Computed values

Compound	Symmetry	Case	Theory	Result	experiment
La2Co2S5	#62	-	r2SCAN+rVV10	density 5.22 g/cm³; energy above competing phases 62 meV/atom; cohesive energy 5.33 eV/atom	-
RhO2	#164	-	DFT-r2SCAN	density 6.40 g/cm³; cohesive energy 4.45 eV/atom; states at Fermi level 0.592 per eV per atom	RhO2 (P42/mnm): density 7.2 g/cm³
V2O5	#9	-	DFT-r2SCAN	density 3.21 g/cm³; energy above competing phases 15 meV/atom; cohesive energy 5.81 eV/atom	V2O5 (orthorhombic, Pmmn): density 3.35 g/cm³ (theoretical density), cohesive energy 3802 kJ/mol (atomization energy at 0 K)
Cu3VS3	#44	-	r2SCAN+rVV10	density 4.83 g/cm³; energy above competing phases 179 meV/atom; cohesive energy 4.28 eV/atom; states at Fermi level 0.29 per eV per atom	-
Sr3Ca3Ti2Ge4O18	#1	-	DFT-r2SCAN	density 5.31 g/cm³; energy above competing phases 47 meV/atom; cohesive energy 5.69 eV/atom	-
Mg4Ti3VN8	#194	-	DFT-r2SCAN	density 4.35 g/cm³; energy above competing phases 30 meV/atom; cohesive energy 5.44 eV/atom; states at Fermi level 0.02 per eV per atom	-
Pb2TiO3	P21/m	no spin	r2SCAN+U+rVV10	density 8.85 g/cm³; states at Fermi level 0.101 per eV per atom	-
La2Mg3N4	#194	-	DFT-r2SCAN	density 4.90 g/cm³; energy above competing phases 71 meV/atom; cohesive energy 4.69 eV/atom	-